First-principles data

PBEsol predicts that 1L AgAlP2Se6 (CuInP2S6 prototype) (with no polar displacement, on the polar form's lattice) (remark: not checked against measurements; it has no polar well) has a ΔE relative to the polar state of 0.0 meV per 10-atom cell.